Simulation summary

formula & system & method & remark & lowest net spin N$_α$ − N$_β$ on one CO ligand (Hirshfeld partitioning) & Hirshfeld spin pop. per CO ligand (max) \\
\hline
gaseous RuEt(CO)2 & name: dicarbonyl(ethyl)ruthenium & ωB97X-D3(BJ) & - & -0.01 & 0.01 \\
gaseous IrBr(CO)2⁺ & doublet, cation of: bromodicarbonyliridium & ωB97X-D3(BJ) & - & 0.00 & 0.04 \\
gaseous Ru(C2H4)(CO)3⁻ & doublet, anion of: tricarbonyl(ethylene)ruthenium & ωB97X-D3(BJ) & - & 0.09 & 0.13 \\
gaseous Fe(C4H6)(CO)3⁺ & doublet, cation of: (butadiene)tricarbonyliron & ωB97X-D3(BJ) & - & 0.00 & 0.03 \\
gaseous W(C2H4)(CO)5⁻ & doublet, anion of: pentacarbonyl(ethylene)tungsten & ωB97X-D3(BJ) & the ion is at best metastable & -0.01 & 0.41 \\